Calculated properties

transition state in the aqueous cleavage of the Ge-H bond of GeH2(SiH3)-H (a cluster model of SiGe) by F⁻, 3 further explicit waters, etchant at 1 mol/L, direct path with no adduct; at this point: Ge-F forms, Ge-O forms, Ge-H breaks and H transfer by ωB97M-V/SMD//B3LYP-D4 => Ge-H Wiberg bond order (bond to the leaving group) 0.20, IAO net charge q(Ge) of the central atom 0.62 e, charge of the departing H atom in the intrinsic atomic orbital basis -0.24 e